Formula	Functional	Remark	Thermochemical onset at 0 K [eV]
the gas-phase ion-pair formation e⁻ + InMe(iBu) → InMe⁻ + iBu⁺ (rearranged) + e⁻	r2SCAN-D4//ωB97X-D3(BJ)	not checked against measurements	7.09
gas-phase dissociative electron attachment e⁻ + MoOCl(OMe) → MoCl(OMe) + O⁻	PBE0-D3(BJ)//ωB97X-D3(BJ)	not checked against measurements	5.14